First-principles data

[r²SCAN] LiSrBi [Pnma], Ca substituting for Sr, 1 in 8: cell length a = 8.145 angstrom, lattice parameter b = 4.888 angstrom, c-axis length = 8.644 angstrom, average of the 16 shortest interatomic distances from the doping site = 3.705 angstrom, per-atom volume change ΔV/V_0 = -1.233 %
[HSE06] CoSb2-type rhodium diphosphide: formation energy per atom = -0.86 eV/atom
[PBEsol] V₆Fe₇ [R-3m, #166] (remark: doubtful): bulk modulus K = 241 GPa
[PBEsol] La₃AlO(100) surface [Cmcm, #63], 7.6 Å thick layer: density of states within about 0.2 eV of the Fermi energy = 1.154 states/eV per atom
[r²SCAN] Zr₂TiN(010) surface [Immm, #71], 8.1 Å thick layer: electron work function = 3.26 eV
[r²SCAN] Sc₅C(11-20) surface [R-3m, #166], 6.5 Å thick layer: electron work function = 3.03 eV
[HSE06] Cs₃RbNa₂As₂(11-20) surface [P3m1, #156], 10.8 Å thick layer: calculated smallest direct gap = 0.621 eV
[r²SCAN] MoInO₄(010) surface [Cmmm, #65], 6.8 Å thick layer: highest spin magnetic moment among all atomic sites = 0.677 μ_B
[HSE06] delta-tungsten mononitride [P-6m2, #187], substitutional lanthanum impurity at the tungsten site, 12.5% La-doped: density of states within about 0.4 eV of the Fermi energy = 0.324 states/eV per atom
[r²SCAN] RuCrP₂(010) surface [Pmc2₁, #26], 12.2 Å thick layer: mean nearest-neighbor separation = 2.277 angstrom, distance between the top and bottom atomic planes of the slab = 11.09 angstrom, closest atom–atom distance = 2.237 angstrom
[LDA] Ag₂In₃Bi [Fmm2, #42]: density of states within about 0.4 eV of the Fermi energy = 0.422 states/eV per atom
[r²SCAN+rVV10] Ti₄Nb₄Zn(100) surface [I4/mmm, #139], 18.7 Å thick layer: electron work function = 3.64 eV